Calculated properties

gaseous NH2Cl, name: chloroamine by ωB97X-D3(BJ) -> center-to-ligand N-H separation 1.016 Å, r(N-Cl) 1.733 Å, Cl–N–H angle 105 degrees, angle H-N-H 107 degrees